At the hybrid DFT (HSE06) level, the Cl_O–La_Zr center in monoclinic zirconium(IV) oxide (most stable configuration of each charge state) (remark: the supercell may bias an open shell's anisotropy; unreliable, as a carrier is only weakly bound; not checked against measurements) shows a transition level above the valence band top at a hydrostatic volume change of -1.5% (0/-1) of 4.983 eV, a transition level above the valence band top at a hydrostatic volume change of +1.5% (0/-1) of 4.914 eV, a transition level above the valence band top at -2% biaxial strain in the (001) plane (0/-1) of 5.036 eV, a transition level above the valence band top at +2% biaxial strain in the (001) plane (0/-1) of 4.890 eV, a transition level above the valence band top at -1% strain under uniaxial stress along [100] (0/-1) of 4.982 eV and a transition level above the valence band top at +1% strain under uniaxial stress along [100] (0/-1) of 4.899 eV.

At the hybrid DFT (HSE06) level, the Sn_Si–Hᵢ center in quartz (silicon(IV) oxide) [P3₂21, trigonal] (most stable configuration of each charge state) (remark: the supercell may bias an open shell's anisotropy; depends on the cell's size; not checked against measurements) shows a transition level above the valence band top at a hydrostatic volume change of -1.5% (0/-1) of 4.333 eV, a transition level above the valence band top at a hydrostatic volume change of +1.5% (0/-1) of 4.247 eV, a transition level above the valence band top at -2% biaxial strain in the (001) plane (0/-1) of 4.363 eV, a transition level above the valence band top at +2% biaxial strain in the (001) plane (0/-1) of 4.228 eV, a transition level above the valence band top at -1% strain under uniaxial stress along [100] in the most favourable orientation (0/-1) of 4.300 eV and a transition level above the valence band top at +1% strain under uniaxial stress along [100] in the most favourable orientation (0/-1) of 4.265 eV.